{"formula": "stack of monoclinic HfO2(001) between TiN(111) electrodes", "case": "interface 1", "xc": "HSE06 hybrid DFT", "remark": "one small model of the interface; this method failed its lab check on electron barriers", "p-type SBH, E_F − E_VBM(oxide) [eV]": 4.95}
{"formula": "a stack of amorphous SiO2 between Ru(0001) electrodes with 1.1 more O per nm²", "case": "interface 1", "xc": "r2SCAN meta-GGA", "remark": "one small model of the interface; the same calculation in HSE06 failed its lab check on electron barriers", "p-type SBH, E_F − E_VBM(oxide) [eV]": 3.29}
{"formula": "stack of monoclinic HfO2(010) between W(110) electrodes with 5.6 more O per nm²", "case": "interface 2", "xc": "HSE06 hybrid DFT", "remark": "one small model of the interface; this method failed its lab check on electron barriers", "p-type SBH, E_F − E_VBM(oxide) [eV]": 3.73}
{"formula": "a stack of amorphous Al2O3 between Mo(110) electrodes with 6.2 more O per nm²", "case": "interface 2", "xc": "DFT (PBEsol)", "remark": "one small model of the interface; the same calculation in HSE06 failed its lab check on electron barriers", "p-type SBH, E_F − E_VBM(oxide) [eV]": 2.67}
{"formula": "stack of amorphous HfO2 and amorphous SiO2 between TiN(001) electrodes with 1.7 more O per nm²", "case": "interface 1 (with the amorphous HfO2)", "xc": "DFT (PBEsol)", "remark": "one small model of the interface; the same calculation in HSE06 failed its lab check on electron barriers", "p-type SBH, E_F − E_VBM(oxide) [eV]": 2.91}
{"formula": "a stack of monoclinic HfO2(010) between Pt(111) electrodes", "case": "interface 2", "xc": "DFT (PBEsol)", "remark": "one small model of the interface; the same calculation in HSE06 failed its lab check on electron barriers", "p-type SBH, E_F − E_VBM(oxide) [eV]": 2.19}
{"formula": "TiN(001)/a-Al2O3/TiN(001) sandwich structure with 5.2 additional oxygen atoms per square nanometre", "case": "interface 1", "xc": "r2SCAN meta-GGA", "remark": "one small model of the interface; the same calculation in HSE06 failed its lab check on electron barriers", "p-type SBH, E_F − E_VBM(oxide) [eV]": 1.23}
{"formula": "stack of monoclinic HfO2(010) between Mo(110) electrodes with 5.6 more O per nm²", "case": "interface 2", "xc": "DFT (PBEsol)", "remark": "one small model of the interface; the same calculation in HSE06 failed its lab check on electron barriers", "p-type SBH, E_F − E_VBM(oxide) [eV]": 3.03}
{"formula": "stack of amorphous Al2O3 between W(110) electrodes with 6.2 extra O atoms/nm²", "case": "interface 1", "xc": "r2SCAN meta-GGA", "remark": "one small model of the interface; the same calculation in HSE06 failed its lab check on electron barriers", "p-type SBH, E_F − E_VBM(oxide) [eV]": 3.26}